Q: What does r²SCAN give for BeHf5N3 [P3m1]?
A: The cell volume per atom is 14 Å³ per atom.

Task: estimate the r²SCAN result for BiMg$_{2}$O$_{2}$(AsO$_{4}$) [Pnma].
Answer: cell volume per atom 13 Å³ per atom